First-principles data

scalar-relativistic r²SCAN predicts that a neutral Ne atom interacting with a neutral Fe atom in vacuum (lowest electronic state found) has an energy of the highest occupied orbital at an internuclear distance of 1 Å of -3.86 eV, an energy of the highest occupied orbital at an internuclear distance of 1.1 Å of -3.11 eV, an energy of the highest occupied orbital at an internuclear distance of 1.2 Å of -3.05 eV, an energy of the highest occupied orbital at an internuclear distance of 1.3 Å of -3.62 eV, an energy of the highest occupied orbital at an internuclear distance of 1.4 Å of -3.93 eV and an energy of the highest occupied orbital at an internuclear distance of 1.5 Å of -4.16 eV. PBEsol (partly with r²SCAN force constants) + T-matrix and Boltzmann transport predicts that In on Sn's site in rutile SnO2 (P42/mnm) (charge -1, no free-carrier scattering, 1e20 defects/cm³) (remark: the same calculation in r2SCAN missed its lab check on dopants that give free carriers; the defect's scattering is probably a little low) has an average phonon-defect scattering rate at 1.5 THz due to force-constant changes only of 0.13 ns⁻¹, an average phonon-defect scattering rate at 2 THz due to force-constant changes only of 0.63 ns⁻¹, an average phonon-defect scattering rate at 3 THz due to force-constant changes only of 20 ns⁻¹, an average phonon-defect scattering rate at 4 THz due to force-constant changes only of 12 ns⁻¹, an average phonon-defect scattering rate at 6 THz due to force-constant changes only of 48 ns⁻¹ and an average phonon-defect scattering rate at 8 THz due to force-constant changes only of 25 ns⁻¹. LAK on r²SCAN geometries gives a Zn atom (with a share of the trapped electrons; neighbours O at 1.99, 1.99 and 2.04 Å; nearest metal Ga at 2.41 Å; 4.89 Å from the defect) at an O vacancy holding one H (charge -1; as H on metal; the missing O was bonded to 1 Ga and 2 Zn; nearest metals Zn at 1.8 Å, Zn at 2.1 Å, Zn at 2.7 Å, Zn at 2.7 Å and Ga at 2.9 Å) in amorphous Ga-Zn-O with Ga:Zn = 1:5 (remark: such values missed their lab check; a learned potential made the glass; metals trap two of the electrons, and in HSE06 such forms are almost never as stable as charge +1) an electric quadrupole interaction constant C_Q(⁶⁷Zn) of -13.6 MHz and an asymmetry parameter η of the electric field gradient tensor of 0.58. r2SCAN gives an interstitial metal atom, Li, in organosilicate low-k dielectric (SiCOH) with [CH3]/[Si] = 2/3 (charge +1, mean over cells' lowest sites) (remark: the glass is a bond-switching model) a Bader charge of Li of 0.91 e and a total magnetisation of 0 μB. PBEsol ΔSCF on r²SCAN+rVV10 geometries gives a C atom (in CH3O3S; bonded to 3 H and S) of reacted MeSO3H (split into CH3O3S (on Si) and H (on O)) on dried non-crystalline SiO$_{2}$ with strained, surface-exposed Si and free OH at an areal density of 1.4 nm⁻² (coverage 0.69 per nm²) (remark: not checked against measurements; one small patch, and a learned potential made the glass; the surface is metastable, as it has a lower form; other products may be lower) a C 1s core-level shift relative to C bonded to 3 H and S in gas-phase MeSO3H of 0.04 eV. rev-vdW-DF2//r²SCAN+rVV10 gives a neutral In atom on Si's site in Cl-terminated Si(001)-(2×1) (2.36 nm² cell) (remark: r2SCAN+rVV10 missed its lab check) a segregation energy from layer 9 to layer 6, negative if favorable of -0.04 eV and a segregation energy from the ninth atomic layer to the top atomic layer, with that site's Cl gone to the gas as ½ Cl2 (negative if favourable) of 0.97 eV. LAK on r²SCAN geometries gives an O atom (bonded to 1 In, 2 Ga and 1 Zn; 3.88 Å from the defect) at interstitial H (charge +1; as a hydroxyl; nearest metals Ga at 2.5 Å, In at 2.7 Å, In at 2.8 Å, Ga at 3.1 Å and In at 3.1 Å) in non-crystalline InGaZnO$_{4}$ (remark: such values missed their lab check; a learned potential made the glass) an oxygen-17 quadrupolar coupling C_Q of 3.70 MHz. DD-RSH-CAM predicts that the molybdenum interstitial (Mo$_{\mathrm{i}}$) in sinoite (Si$_{2}$ON$_{2}$) has a Mo–O nearest-neighbour bond length for charge +3 of 2.08 Å, a Mo–O nearest-neighbour bond length for charge +2 of 2.21 Å, a Mo–O nearest-neighbour bond length for charge +1 of 2.34 Å, a Mo–N nearest-neighbour bond length for charge -1 of 2.23 Å, a Mo–N nearest-neighbour bond length for charge -3 of 2.23 Å and a Mo–N nearest-neighbour bond length for charge -4 of 2.32 Å.